## MgCu2SiS4 (Pmn2_1), niobium-for-copper substitution, 1 in 8
DFT (r2SCAN) results
total spin moment per cell: 4 μ_B
maximum local spin moment: 1.945 μ_B

## Hg3Zn3SeTe5 (Pm), gold-for-mercury substitution (site 3 of 3), 1 in 6
DFT (LDA) results
remark: doubtful
total spin moment per cell: 0.296 μ_B
maximum local spin moment: 0.038 μ_B

## 3R-gallium selenide, zinc-for-selenium substitution (site 2 of 2), 1 in 14
PBEsol+D3 results
total spin moment per cell: 1.989 μ_B
maximum local spin moment: 0.223 μ_B

## Ba4PdP2 (I-42d), Co substituting for Pd, 1 in 4
DFT (r2SCAN) results
remark: doubtful: the moment doesn't fit the electron count, so bands are partly filled on this k-mesh
total spin moment per cell: 2.001 μ_B
maximum local spin moment: 2.046 μ_B

## Mg7ZnO8 (Cm), neutral magnesium-site vacancy (site 6 of 7), 32-atom cell
PBEsol+SOC results
total spin moment per cell: 2 μ_B
maximum local spin moment: 0.470 μ_B
highest atom-resolved orbital moment mL in absolute value: 0.003 μ_B

## Gd2GeO5 (P21/c), Ta substituting for Ge, 1 in 4
hybrid DFT (HSE06) results
remark: doubtful
total spin moment per cell: 55.5 μ_B
maximum local spin moment: 6.847 μ_B

## ZnInF5 (C2/c), selenium-for-fluorine substitution (site 1 of 3), 1 in 20
GAM results
total spin moment per cell: 0.999 μ_B
maximum local spin moment: 0.542 μ_B

## SnGeSi6 (Pmm2), neutral tin-site vacancy, 32-atom cell
MGGAC results
remark: doubtful
total spin moment per cell: 0.011 μ_B

## ZnIn2VO6 (P1), neutral vanadium-on-indium antisite defect (site 1 of 2), 30-atom cell
PBEsol+U results
total spin moment per cell: 5 μ_B
maximum local spin moment: 1.837 μ_B

## InAl5Sb6 (Pm), Ge substituting for Al (site 3 of 5), 1 in 10
DFT (LDA) results
remark: doubtful
total spin moment per cell: 0.129 μ_B
maximum local spin moment: 0.027 μ_B

## FeBiO4 (I4_1md), neutral oxygen-site vacancy (2-fold site), 36-atom cell
HSEsol results
remark: doubtful: the cells may be in different spin or electronic states, so their differences needn't come from the stated change
total spin moment per cell: 20.07 μ_B
maximum local spin moment: 3.899 μ_B

## NaNpCO5 (Pmn2_1), neutral interstitial oxygen, 32-atom cell
DFT-PBEsol results
total spin moment per cell: 6 μ_B
maximum local spin moment: 1.308 μ_B